Simulation summary

* In2B2NAs3 (space group Amm2, orthorhombic): DFT-r2SCAN density 5.644 g/cm³, mean distance to the nearest neighbour 2.045 Å, lattice constant a 2.724 Å, lattice constant b 7.453 Å, lattice constant c 14.20 Å, mean distance from the In site to its first shell of neighbours 2.498 Å
* HgCu2GeSeS2Te (space group Cm, monoclinic): DFT-r2SCAN density 6.107 g/cm³, mean distance to the nearest neighbour 2.385 Å, lattice constant a 8.166 Å, lattice constant b 8.110 Å, lattice constant c 6.808 Å, β of the conventional cell 126.0 °
* Cu3AgO4 (space group P2): DFT-r2SCAN density 6.453 g/cm³, mean distance to the nearest neighbour 1.939 Å, lattice constant a 5.936 Å, lattice constant b 5.992 Å, lattice constant c 6.014 Å, β of the conventional cell 119.3 °
* AlNi5Mn (space group P4/mmm, tetragonal): DFT-PBEsol (remark: not the ground state) density 7.572 g/cm³, mean distance to the nearest neighbour 2.422 Å, lattice constant a 3.484 Å, lattice constant c 6.784 Å, mean distance from the Ni site to its first shell of neighbours 2.513 Å
* BaCaHgP2 (space group P1), P1 order with 50% unlike pairs: DFT-r2SCAN density 5.330 g/cm³, mean distance to the nearest neighbour 2.799 Å, lattice constant a 8.364 Å, lattice constant b 8.657 Å, lattice constant c 8.957 Å
* ZnLi2SiS4 (space group I-4, tetragonal): DFT-PBEsol density 2.566 g/cm³, mean distance to the nearest neighbour 2.230 Å, lattice constant a 5.533 Å, lattice constant c 9.960 Å, mean distance from the Li site to its 4 nearest neighbours 2.421 Å
* FeAs3O7 (space group C2221, orthorhombic): DFT-PBEsol (remark: not the ground state) density 5.414 g/cm³, mean distance to the nearest neighbour 1.909 Å, lattice constant a 7.118 Å, lattice constant b 9.678 Å, lattice constant c 6.991 Å, mean distance from the As site to its first shell of neighbours 2.183 Å
* Ga3ZnAu2 (space group P42/mcm, tetragonal): DFT-r2SCAN density 9.901 g/cm³, mean distance to the nearest neighbour 2.631 Å, lattice constant a 5.999 Å, lattice constant c 6.231 Å
* ZnSc3 (space group Pm-3m, cubic): DFT-PBEsol density 4.080 g/cm³, mean distance to the nearest neighbour 3.066 Å, lattice constant a 4.336 Å, mean distance from the Zn site to its 12 nearest neighbours 3.066 Å
* GaAu2AsSe4 (space group I-4, tetragonal): DFT-HSE06 density 6.824 g/cm³, mean distance to the nearest neighbour 2.504 Å, lattice constant a 5.968 Å, lattice constant c 11.68 Å, mean distance from the Au site to its 4 nearest neighbours 2.613 Å
* NbLiN2 (space group R-3m, rhombohedral): DFT-HSE06 density 4.320 g/cm³, mean distance to the nearest neighbour 1.913 Å, lattice constant a 3.125 Å, lattice constant c 17.44 Å, mean distance from the Li site to its 2 nearest neighbours 1.855 Å
* Sc2YBN4 (space group Pmmm, orthorhombic): DFT-r2SCAN density 4.628 g/cm³, mean distance to the nearest neighbour 2.095 Å, lattice constant a 3.035 Å, lattice constant b 4.725 Å, lattice constant c 6.146 Å, mean distance from the B site to its 6 nearest neighbours 2.096 Å
* MgFeMnV (space group P42/mmc, tetragonal): DFT-r2SCAN (remark: doubtful) density 5.184 g/cm³, mean distance to the nearest neighbour 2.685 Å
* Pb3Cd2S3Se2 (space group Imm2, orthorhombic): DFT-PBEsol density 7.496 g/cm³, mean distance to the nearest neighbour 2.798 Å, lattice constant a 4.072 Å, lattice constant b 5.877 Å, lattice constant c 20.37 Å, mean distance from the Cd site to its 6 nearest neighbours 2.836 Å
* Ca2Ag2ZrSe4S (space group Cm): DFT-HSE06 density 5.170 g/cm³, mean distance to the nearest neighbour 2.695 Å, lattice constant a 13.24 Å, lattice constant b 3.877 Å, lattice constant c 10.36 Å, β of the conventional cell 117.4 °
* CoPt3Cu4 (space group C2/m): DFT-r2SCAN density 14.17 g/cm³, mean distance to the nearest neighbour 2.602 Å, lattice constant a 17.07 Å, lattice constant b 2.692 Å, lattice constant c 4.598 Å, β of the conventional cell 94.84 °
* PbBiBa2S6 (space group P4/mmm, tetragonal): DFT-r2SCAN density 5.186 g/cm³, mean distance to the nearest neighbour 2.813 Å, lattice constant a 5.205 Å, lattice constant c 10.44 Å, mean distance from the Bi site to its 2 nearest neighbours 2.602 Å
* TeAsCl (space group C2/m, monoclinic): HSE06+D3 density 4.870 g/cm³, mean distance to the nearest neighbour 2.675 Å, lattice constant a 13.08 Å, lattice constant b 3.872 Å, lattice constant c 8.428 Å, β of the conventional cell 130.5 °
* Pt2PdTi3Si3 (space group P3m1, trigonal): DFT-r2SCAN density 7.766 g/cm³, mean distance to the nearest neighbour 2.514 Å, lattice constant a 4.073 Å, lattice constant c 10.78 Å, mean distance from the Pd site to its 8 nearest neighbours 2.609 Å
* Ir2Co3Si5 (space group C2/m, monoclinic): DFT-r2SCAN density 9.775 g/cm³, mean distance to the nearest neighbour 2.315 Å, lattice constant a 13.05 Å, lattice constant b 3.611 Å, lattice constant c 5.335 Å, β of the conventional cell 108.6 °
* In3CuSb2S2 (space group P-4m2, tetragonal): DFT-r2SCAN density 5.367 g/cm³, mean distance to the nearest neighbour 2.587 Å, lattice constant a 4.388 Å, lattice constant c 11.50 Å, mean distance from the S site to its 4 nearest neighbours 2.487 Å
* AlNi2Cd (space group P4/mmm, tetragonal): DFT-r2SCAN density 8.073 g/cm³, mean distance to the nearest neighbour 2.521 Å, lattice constant a 2.849 Å, lattice constant c 6.508 Å, mean distance from the Cd site to its 14 nearest neighbours 2.848 Å
* GaPbPt4Y2 (space group P-3m1, trigonal): DFT-r2SCAN density 12.82 g/cm³, mean distance to the nearest neighbour 2.779 Å, lattice constant a 4.483 Å, lattice constant c 9.188 Å, mean distance from the Pb site to its 6 nearest neighbours 2.762 Å
* ZrTaAu8 (space group P4/m): DFT-r2SCAN density 17.37 g/cm³, mean distance to the nearest neighbour 2.851 Å, lattice constant a 6.474 Å, lattice constant c 4.214 Å, mean distance from the Zr site to its 12 nearest neighbours 2.932 Å